First-principles data

PBEsol run on SrSiV2O8 (space group P-3), (10-10) surface, 4.6 Å film finished: ionization potential = 7.32 eV
rVV10 run on trigonal YInSe3 (space group P3m1) finished: elastic constant C13 = 22.92 GPa, elastic constant C33 = 46.64 GPa, elastic constant C44 = 12.56 GPa, Poisson's ratio (Hill average) = 0.311